First-principles data

When a single Rh adatom on one layer of pseudomorphic Rh on Ir(111) is calculated with transition-state theory on PBEsol with r2SCAN+rVV10's prefactor (remark: not checked against measurements; functionals disagree on its spin; the added element's arrangement is assumed; only a scale, as the barrier is under 3 kT), the jump rate per path along the easiest diffusion direction at 400 °C is 1.3e+11 s⁻¹.

We ran transition-state theory on RPBE with r2SCAN+rVV10's prefactor on a single copper adatom on a bare TaC(100) surface (remark: the same calculation in r2SCAN+rVV10 missed its lab check on barriers; only a scale, as the barrier is under 3 kT) and found that its jump rate per path along the easiest diffusion direction at 250 °C is 1.5e+11 s⁻¹ and its jump rate per path along the easiest diffusion direction at 400 °C is 2.5e+11 s⁻¹.

We ran transition-state theory on RPBE with r2SCAN+rVV10's prefactor on one adsorbed Ru atom on a (110)-oriented Cu substrate compressed by 3% along both in-plane directions (remark: not checked against measurements; the adatom is metastable, as it's lower once it enters or rearranges the surface) and found that its jump rate per path along the easiest diffusion direction at 25 °C is 2.8e+06 s⁻¹, its jump rate per path along the easiest diffusion direction at 100 °C is 4.5e+07 s⁻¹, its jump rate per path along the easiest diffusion direction at 250 °C is 1e+09 s⁻¹ and its jump rate per path along the easiest diffusion direction at 400 °C is 6e+09 s⁻¹.

When one adsorbed Mo atom on a (0001)-oriented Ru substrate compressed by 3% along both in-plane directions is calculated with transition-state theory on r2SCAN+rVV10 (remark: not checked against measurements), the jump rate per path along the easiest diffusion direction at 25 °C is 850 s⁻¹, the jump rate per path along the easiest diffusion direction at 100 °C is 70000 s⁻¹, the jump rate per path along the easiest diffusion direction at 250 °C is 1.1e+07 s⁻¹ and the jump rate per path along the easiest diffusion direction at 400 °C is 1.8e+08 s⁻¹.

When a single Ru adatom on 1.5% biaxially tensile-strained Mo(110) is calculated with transition-state theory on PBEsol with r2SCAN+rVV10's prefactor (remark: not checked against measurements), the jump rate per path along the easiest diffusion direction at 25 °C is 0.90 s⁻¹, the jump rate per path along the easiest diffusion direction at 100 °C is 270 s⁻¹, the jump rate per path along the easiest diffusion direction at 250 °C is 180000 s⁻¹ and the jump rate per path along the easiest diffusion direction at 400 °C is 6.4e+06 s⁻¹.

When one adsorbed Mo atom on an W(211) substrate is calculated with transition-state theory on PBEsol (remark: the same calculation in r2SCAN+rVV10 missed its lab check on barriers), the jump rate per path along the easiest diffusion direction at 25 °C is 0.36 s⁻¹, the jump rate per path along the easiest diffusion direction at 100 °C is 140 s⁻¹, the jump rate per path along the easiest diffusion direction at 250 °C is 130000 s⁻¹ and the jump rate per path along the easiest diffusion direction at 400 °C is 5.5e+06 s⁻¹.

When a single Zr atom adsorbed on bare Si(100) in the p(2×2) asymmetric-dimer reconstruction is calculated with transition-state theory on r2SCAN+rVV10 (remark: this method missed its lab check on barriers; may depend on the cell and k-mesh; the prefactor is assumed, and may be tenfold off), the jump rate per path along the easiest diffusion direction at 25 °C is 2.8e-19 s⁻¹, the jump rate per path along the easiest diffusion direction at 100 °C is 7.1e-13 s⁻¹, the jump rate per path along the easiest diffusion direction at 250 °C is 1.5e-05 s⁻¹ and the jump rate per path along the easiest diffusion direction at 400 °C is 0.18 s⁻¹.

We ran transition-state theory on PBEsol on a single copper adatom on one pseudomorphic layer of Cu on Ta(110) (remark: not checked against measurements; the adatom is metastable, as it's lower once it enters or rearranges the surface; the adatom is partly embedded, or the surface buckles under it; the added element's arrangement is assumed; the prefactor is assumed, and may be tenfold off) and found that its jump rate per path along the easiest diffusion direction at 25 °C is 8.9e+10 s⁻¹ and its jump rate per path along the easiest diffusion direction at 100 °C is 2.6e+11 s⁻¹.

When a lone Ru adatom on the Ni-alloyed Co(0001) surface, with Ni in 25% of top-layer sites is calculated with transition-state theory on r2SCAN+rVV10 with RPBE's prefactor (remark: not checked against measurements; the added element's arrangement is assumed), the jump rate per path along the easiest diffusion direction at 25 °C is 7.9e+09 s⁻¹, the jump rate per path along the easiest diffusion direction at 100 °C is 2.4e+10 s⁻¹ and the jump rate per path along the easiest diffusion direction at 250 °C is 8.2e+10 s⁻¹.

When a single Rh adatom on one layer of pseudomorphic Ir on Rh(111) is calculated with transition-state theory on RPBE with PBEsol's prefactor (remark: not checked against measurements; the added element's arrangement is assumed), the jump rate per path along the easiest diffusion direction at 25 °C is 4.9e+08 s⁻¹, the jump rate per path along the easiest diffusion direction at 100 °C is 2.7e+09 s⁻¹, the jump rate per path along the easiest diffusion direction at 250 °C is 1.8e+10 s⁻¹ and the jump rate per path along the easiest diffusion direction at 400 °C is 5.4e+10 s⁻¹.

When a single Cl adatom on bare α-Al2O3(0001) is calculated with transition-state theory on HSE06//r2SCAN+rVV10 with r2SCAN+rVV10's prefactor (remark: the same calculation in r2SCAN+rVV10 missed its lab check on barriers), the jump rate per path along the easiest diffusion direction at 25 °C is 210 s⁻¹, the jump rate per path along the easiest diffusion direction at 100 °C is 24000 s⁻¹, the jump rate per path along the easiest diffusion direction at 250 °C is 5e+06 s⁻¹ and the jump rate per path along the easiest diffusion direction at 400 °C is 9.8e+07 s⁻¹.

When a single Cu adatom on θ-TaN(0001), with a full layer of NH in the places of the next N is calculated with transition-state theory on RPBE with rev-vdW-DF2's prefactor (remark: the same calculation in r2SCAN+rVV10 missed its lab check on barriers; an idealized termination), the jump rate per path along the easiest diffusion direction at 25 °C is 2.6e+08 s⁻¹, the jump rate per path along the easiest diffusion direction at 100 °C is 2.1e+09 s⁻¹, the jump rate per path along the easiest diffusion direction at 250 °C is 2.3e+10 s⁻¹ and the jump rate per path along the easiest diffusion direction at 400 °C is 8.6e+10 s⁻¹.

When an Au adatom on Au(111) is calculated with transition-state theory on r2SCAN+rVV10 (remark: this method missed its lab check on barriers; only a scale, as the barrier is under 3 kT), the jump rate per path along the easiest diffusion direction at 250 °C is 7.8e+10 s⁻¹ and the jump rate per path along the easiest diffusion direction at 400 °C is 1.5e+11 s⁻¹.

When one adsorbed Zr atom on an Ni(111) substrate is calculated with transition-state theory on RPBE (remark: the same calculation in r2SCAN+rVV10 missed its lab check on barriers), the jump rate per path along the easiest diffusion direction at 25 °C is 2.8e+10 s⁻¹ and the jump rate per path along the easiest diffusion direction at 100 °C is 6.7e+10 s⁻¹.

When a single Si adatom on bare CoSi2(111), ending in a Si-Co-Si trilayer is calculated with transition-state theory on rev-vdW-DF2 with r2SCAN+rVV10's prefactor (remark: the same calculation in r2SCAN+rVV10 missed its lab check on barriers), the jump rate per path along the easiest diffusion direction at 25 °C is 2000 s⁻¹, the jump rate per path along the easiest diffusion direction at 100 °C is 170000 s⁻¹, the jump rate per path along the easiest diffusion direction at 250 °C is 2.6e+07 s⁻¹ and the jump rate per path along the easiest diffusion direction at 400 °C is 4.4e+08 s⁻¹.

When one adsorbed O atom on an Pt(111) substrate is calculated with transition-state theory on PBEsol with r2SCAN+rVV10's prefactor (remark: the same calculation in r2SCAN+rVV10 missed its lab check on barriers), the jump rate per path along the easiest diffusion direction at 25 °C is 41 s⁻¹, the jump rate per path along the easiest diffusion direction at 100 °C is 7800 s⁻¹, the jump rate per path along the easiest diffusion direction at 250 °C is 3.1e+06 s⁻¹ and the jump rate per path along the easiest diffusion direction at 400 °C is 8.6e+07 s⁻¹.

We ran transition-state theory on RPBE with PBEsol's prefactor on a single Cu adatom on 3% biaxially tensile-strained Ti(0001) (remark: not checked against measurements; only a scale, as the barrier is under 3 kT) and found that its jump rate per path along the easiest diffusion direction at 25 °C is 5.5e+11 s⁻¹, its jump rate per path along the easiest diffusion direction at 100 °C is 7.3e+11 s⁻¹, its jump rate per path along the easiest diffusion direction at 250 °C is 9.9e+11 s⁻¹ and its jump rate per path along the easiest diffusion direction at 400 °C is 1.2e+12 s⁻¹.